Computed values

IrSn2Pb2 (Pnc2) by r2SCAN meta-GGA → mean nearest-neighbour (NN) distance of lead for a coordination number of 2 2.908 angstrom